Task: estimate the DFT-PBEsol result for a (010)-oriented surface of monoclinic LiBO2 (6.6 Å film).
Answer: conduction band minimum below the vacuum level 1.11 eV

Task: estimate the DFT (r2SCAN) result for a sheet of Bi4Sb2Te3S6.
Answer: conduction band minimum below the vacuum level 4.75 eV

Task: estimate the DFT-PBE result for a (11-20)-oriented surface of SnGeSi in No. 156 (6.2 Å film, hydrogen-capped).
Answer: conduction band minimum below the vacuum level 3.20 eV

Task: estimate the PBEsol+D3(BJ) result for a (11-20)-oriented surface of wurtzite InAs in No. 186 (8.6 Å film).
Answer: conduction band minimum below the vacuum level 4.07 eV
When InAs (zincblende, F-43m) is measured, the electron affinity is 4.9 eV (298 K).

Task: estimate the HSE06@PBE result for the (11-20) surface of Li2TaNbO6 in R-3 (7.8 Å film) (remark: doubtful: the cell's symmetry or starting geometry may have kept it from a lower structure).
Answer: conduction band minimum below the vacuum level 3.51 eV

Q: What does DFT-PBE give for a (100)-oriented surface of scandium aluminum oxide ScAlO3 in No. 12 (10.6 Å film)?
A: The conduction band minimum below the vacuum level is 4.48 eV.

Q: What does PBE+D4 give for a sheet of In2TeSe in R3m (2 layers) (remark: doubtful)?
A: The conduction band minimum below the vacuum level is 4.29 eV.

Task: estimate the HSE06@PBE result for a (11-20)-oriented surface of indium gallium sulfide InGaS3 in No. 161 (6.4 Å film).
Answer: conduction band minimum below the vacuum level 4.77 eV